compound, space group, case, theory, remark, result
a-InGaZnO (In:Ga:Zn = 5:1:6), -, "O atom (bonded to 2 In and 1 Zn; to 2 In and 2 Zn without the defect; 2.74 Å from the defect) at an O vacancy (charge +2; the missing O was bonded to 2 In and 1 Zn; nearest metals Zn at 2.1 Å, In at 2.4 Å, In at 2.4 Å, Zn at 3.0 Å and In at 3.3 Å)", r2SCAN, such values missed their lab check; a learned potential made the glass; includes a lasting rearrangement of the glass, ¹⁷O C_Q 4.74 MHz; EFG asymmetry parameter η 0.54
cyclo[CCCH(O)CHCHCH]_ad → CCHCHCHCH(C)O_ad on the (10-15) surface of Ru, -, -, harmonic transition-state theory on optB88-vdW//rev-vdW-DF2, the same calculation in rev-vdW-DF2 missed its lab check on barriers, log10 k_fwd (s⁻¹) at 200 °C 5.9; log10 k_fwd (s⁻¹) at 300 °C 7.1; log10 k_fwd (s⁻¹) at 400 °C 8.0; log10 k_r (s⁻¹) for the reverse reaction at 300 °C 3.5
amorphous In-Ga-Zn oxide (In:Ga:Zn = 1:1:4), -, "O atom (neighbours Ga at 1.92 Å (which has 4 O), Ga at 1.98 Å (4 O), Zn at 2.06 Å (4 O), Zn at 2.09 Å (4 O); 1.46 Å from the defect) at an O vacancy (charge +2; the missing O was bonded to 1 In, 1 Ga and 2 Zn; nearest metals Zn at 1.7 Å, Zn at 2.1 Å, Ga at 2.3 Å, In at 2.7 Å and Zn at 3.1 Å)", r2SCAN ΔSCF, "not checked against measurements; a learned potential made the glass; without the cell's charged background, about 0.2 eV higher per unit of positive charge", O 1s BE shift vs. mean O BE of the defect-free film 1.28 eV
hydrogen-passivated Si0.5Ge0.5(100)-2×1 surface with a single H bonded to every dimer atom, -, "etch step (*Si)Si(OH)3 + H2O(g) → *SiH + Si(OH)4(g) (H2O breaking the last Si-Si back bond; once the site has reacted with 2 H2O), reactant geometry at the Si center: r(Si-O) = 1.63, 1.64, 1.65 Å, r(Si-Si) = 2.36 Å, the 2.36 Å bond dissociates, in-plane cell area 1.22 nm²", r2SCAN+rVV10, may include the relief of strain in an etched pit; one random arrangement of the alloy, final-state length of the newly formed Si–H bond 1.49 angstrom
gas-phase dissociative electron attachment e⁻ + MgMeCl → MgCl + CH3⁻, -, -, CCSD(T)//ωB97X-D3(BJ), not checked against measurements, thermochemical threshold at 0 K 2.69 eV
Ga2O3 in the amorphous state, -, "O atom (bonded to 3 Ga at 1.81 to 1.97 Å), melt-quench model no. 3, without defects", LAK on r2SCAN geometries, such values missed their lab check; a learned potential made the glass, ¹⁷O C_Q 4.95 MHz
"Ir(111), with a quarter layer of O in fcc hollows (2×2)", -, "surface O atom (bonded to 3 Ir, and to Al of the adsorbate; 0.1 Å above the adsorbate-free surface's top heavy atom) beside intact adsorbed AlCl3, coverage 0.98 per nm²", r2SCAN on r2SCAN+rVV10 geometries, -, ground-state QTAIM charge of O -1.16 e; Bader charge of O with the core hole (hole charge included) -0.81 e
gaseous (3-aminopropyl)triethoxysilane (APTES), -, "C atom (bonded to 2 H, O and C; one of 3 alike), in the isolated-molecule limit", r2SCAN ΔSCF on r2SCAN+rVV10 geometries, -, C 1s photoelectron peak position on a vacuum-referenced binding-energy scale calibrated with one experimental line 291.85 eV; ΔE_B(C 1s) relative to C bound to 4 H in CH4(g) 1.01 eV; initial-state C 1s chemical shift referenced to C bonded to 4 H atoms in the free CH4 molecule 1.77 eV; screening term in ΔE_B(C 1s) relative to C bound to 4 H in CH4(g) -0.76 eV
an isolated pair of neutral C and Ca atoms, -, "lowest electronic state found, classical scattering by the repulsive part of the potential, by centre-of-mass energy", scalar-relativistic MP2, not checked against measurements, momentum-transfer cross section at 100 eV 1.98 Å²; momentum-transfer cross section at 300 eV 1.12 Å²; momentum-transfer cross section at 1000 eV 0.461 Å²; momentum-transfer cross section at 3000 eV 0.180 Å²
gas-phase negative ion formation via e⁻ + IrHCl2 → IrCl2 + H⁻, -, -, ωB97M-V//ωB97X-D3(BJ), not checked against measurements, thermochemical threshold at 0 K 1.85 eV
fluorinated (-111) face of monoclinic-phase HfO2 carrying 18.3 fluorine atoms per square nanometer, -, surface F atom (bonded to 3 Hf; 1.4 Å below the surface's top heavy atom; one of 3 alike), HSE06 ΔSCF on r2SCAN+rVV10 geometries, "its lab check passed, but had no case like this; the surface is metastable, as it has a lower form", F 1s photoelectron peak position on a vacuum-referenced binding-energy scale calibrated with one experimental line 693.93 eV
InGaZnO4 quenched into the amorphous state at 270 K ps⁻¹, -, "Ga atom (bonded to 4 O at 1.83 to 1.92 Å), melt-quench model no. 4, without defects", LAK on r2SCAN geometries, such values missed their lab check; a learned potential made the glass, ⁷¹Ga quadrupolar coupling constant C_Q 17.6 MHz
clean TiN(100), -, "reaction [C6H18NSi2]* + MoO2Cl2 → Cl* + [C6H18NSi2]MoO2Cl* at a full inhibitor layer of hexamethyldisilazane (bound by SiMe3(NHSiMe3) → Si2C6H18N* + ½ H2; 1.7 per nm²), 1.78 nm² surface unit cell, gas-phase pressure of 10 Pa", transition-state theory on rev-vdW-DF2//r2SCAN+rVV10, "not checked against measurements; a lower path may exist; from a constrained structure, not a true saddle; in the adsorbed product the ligand only bridges to the surface; its electronic state is in doubt; the top may be a constrained point on the way into the layer; with estimated vibrations", "log10(r_net / s⁻¹) per site at 250 °C, competing reactions neglected -15.6; log10(r_net / s⁻¹) per site at 400 °C, competing reactions neglected -9.1; log10(r_net / s⁻¹) per site at 550 °C, competing reactions neglected -5.0"
wurtzite cadmium selenide, "P63mc, #186", Ti_i defect, r2SCAN+rVV10 with HSE06 band edges, a lower state may be missing; a further charge may be stable, highest stable charge state 3 e; lower end of the stable charge-state range 1 e
SiBrCl2 adsorbed on Si-terminated NbSi2(10-12), -, -, rev-vdW-DF2, this method missed its lab check, "energy of formation from HCl(g), SiH4(g), HBr(g) and H2(g) -3.42 eV"
gaseous CCl3O, -, name: trichloromethoxy radical, ωB97M-V//ωB97X-D3(BJ), -, "O 2p weight in the hole orbital created by vertical ionization 61 %; Cl 3p weight in the hole orbital created by vertical ionization 38 %; r_rms (ionized orbital, vertical ionization) 1.7 angstrom"
N dangling bond (backed by two Si) near the interface of SiO2 on Si3N4 (model 2), -, "depth in a-Si3N4 = 1.2 Å, relative to interface 2", TASK, one site in one model; shallow levels aren't counted, most stable defect charge state with the Fermi energy at the amorphous Si3N4 valence-band edge 0.00 e; stable defect charge for the Fermi level at the bottom of the conduction band of amorphous Si3N4 -1 e
an isolated pair of neutral Ar and Cr atoms, -, "lowest electronic state found, relative to the separate atoms", scalar-relativistic LDA, not checked against measurements, pair potential V(r) at r = 0.2 Å 8278.5 eV; pair potential V(r) at r = 0.25 Å 5242.1 eV; pair potential V(r) at r = 0.3 Å 3436.6 eV; pair potential V(r) at r = 0.35 Å 2340.3 eV; pair potential V(r) at r = 0.4 Å 1636.6 eV; pair potential V(r) at r = 0.45 Å 1175.8 eV
Mo(N(CH3)2)3 adsorbed on Si-terminated tetragonal MoSi2(112), -, -, rev-vdW-DF2, -, "Bader charge on the adsorbate (net) -1.61 e; ΔWF on adsorption, 1.65 nm² per adsorbate -0.88 eV; ω_max of the adsorbate (harmonic) 3037 cm-1"
gaseous GeBr2I2, -, name: dibromodiiodogermane, ωB97M-V//ωB97X-D3(BJ), -, "positive-ion energy change on relaxing from the neutral's geometry -0.57 eV; ΔE_relax (anion, neutral geometry → anion geometry) -0.92 eV"
C, Fd-3m, "Frank partial of vacancy type, Burgers vector 1/3⟨111⟩, line along ⟨110⟩, fault plane (111), core structure: 5/7 ring, with every atom fourfold, dipole array with cores 11 Å apart", HSE06 on r2SCAN geometries, the same calculation in r2SCAN missed its lab check; the structures' cores lie at unlike spacings, core energy relative to the lowest-energy core structure in r2SCAN 0.265 eV/Å
"acetic acid adsorbed on Ge(100)-(2×1), with one OH and one H on each dimer, and every OH on the same side of the row", -, "non-dissociative adsorption, θ = 0.78 nm⁻²", r2SCAN+rVV10, -, "r_min(H···O), hydrogen bond O–H···O with adsorbate as H donor 1.57 angstrom; largest-magnitude change in O-H bond length on adsorption (signed) 0.047 angstrom; largest-magnitude change in C-O bond length on adsorption (signed) -0.042 angstrom; largest-magnitude change in C-H bond length on adsorption (signed) 0.003 angstrom"
bare W(110) surface, -, "reaction C4H9* + H2O → C4H10 + OH* at a full inhibitor layer of butanethiol (bound by BuSH → C4H9* + S* + ½ H2; 2.7 per nm²), cell footprint 1.48 nm²", optB88-vdW//r2SCAN+rVV10, r2SCAN+rVV10 missed its lab check on layers' densities and losses, "transition-state energy relative to the separated reactants 0.25 eV; energy change of reaction from isolated reactants to adsorbed products -1.25 eV; overall energy change of reaction from isolated reactants to isolated products -0.67 eV; reaction energy from the separated reactants to the separated products, with the surface annealed -0.89 eV; desorption energy E_des of the gas-phase product 0.58 eV"
"Hf0.5Zr0.5O2:Gd (Pca2₁, 6.25% cation-site substitution, 1.56% of O sites vacant for charge balance)", -, "(111) layer under equibiaxial strain of -2%, one Hf15Zr15Gd2O63 special quasi-random cell, domain-wall-free switching with interchange of spacer and polar sublayers", HSE06 on r2SCAN+rVV10 geometries, 4f levels left out, calculated bandgap (at the transition state) 5.1 eV